Computed values

crystal & space group & method & mean atomic volume [Å³/atom] \\
\hline
orthorhombic YHfPt$_{4}$Si$_{2}$ & Amm2 & DFT (r2SCAN) & 17 \\
Sr3SeF3 & R-3 & DFT (r2SCAN) & 23 \\